First-principles data

[BLYP] Ni6Pd2N (Fm-3m), (111) slab, 4.2 Å film: work function Φ = 4.6 eV
[DFT-r2SCAN] Mo2Ti3 (R-3m), (0001) slab, 9.1 Å film: electronic density of states near the Fermi level (within about 0.2 eV) = 1.271 states/eV per atom
[DFT-PBEsol] Zn7S6Se (Cm): calculated largest eigenvalue gap in the neighborhood of the Fermi level = 1.861 eV, calculated gap between the highest occupied and lowest unoccupied levels = 1.861 eV
[GFN1-xTB (tight binding)] Ga3Al3P5As (P1): VRH shear modulus G = 35.77 GPa, polycrystalline Young's modulus (Hill) = 90.35 GPa, highest phonon frequency at q = 0 for the cell used in the calculation = 394.4 cm^-1, excess enthalpy over a mechanical mixture of C2 Ga6P5As and C2 Al6P5As = -44.02 meV atom⁻¹, Poisson's ratio from the Hill-averaged bulk and shear moduli = 0.263, HV (empirical estimate) = 5.402 GPa
[DFT-r2SCAN] GaIrZr4 (I422), (100) slab, 13.2 Å film: work function Φ = 3.3 eV
[AM05] Cu2PdY3 (P4/mmm): electronic density of states near the Fermi level (within about 0.4 eV) = 0.751 states/eV per atom
[DFT-PBEsol] BaCoAuP (P4/nmm), (100) surface, 3.8 Å film: surface energy = 1.0 J/m^2
[DFT-r2SCAN] Zn2HgMg2Se5 (R3m), (11-20) slab, 6.2 Å film: VBM depth below vacuum = 5.9 eV
[sX-LDA] LiN3 (R-3m), (11-20) surface, 9.7 Å film: calculated band-gap energy = 4.3 eV
[DD-r2SCANH] MnLiPO4 (Cmcm), neutral V_P center, 28-atom cell (remark: not the ground state; doubtful): calculated largest eigenvalue gap in the neighborhood of the Fermi level = 1.690 eV, calculated gap between the highest occupied and lowest unoccupied levels = 1.690 eV
[mBEEF] delafossite CuFeO2 (R-3m), Zn substituting for Cu, 25% Zn: electronic density of states near the Fermi level (within about 0.4 eV) = 0.376 states/eV per atom, spin polarization ratio near the Fermi energy = -99.59 %, net spin magnetization integrated over the cell = 19 Bohr magnetons, largest atomic spin magnetic moment = 4.084 Bohr magnetons
[DFT-PBEsol] RuTiZr2N4 (P21/m), (010) slab, 8.0 Å film: electronic density of states near the Fermi level (within about 0.2 eV) = 0.361 states/eV per atom